HfGeSe4 (space group I41/a)
functional: r²SCAN
volumetric mass density: 6.897 g/cm3
mean NN distance: 2.479 Å
cell parameter a: 6.262 Å
cell parameter along the c axis: 13.93 Å
d$_{avg}$ (Se site to first-shell neighbours): 2.435 Å

monoclinic ordered AlP$_{0.4}$As$_{0.2}$Sb$_{0.4}$ (space group Cm)
functional: HSE
volumetric mass density: 3.546 g/cm3
mean NN distance: 2.446 Å
cell parameter a: 7.071 Å
unit-cell parameter b: 20.46 Å
cell parameter along the c axis: 7.066 Å
conventional unit cell angle β: 109.2 °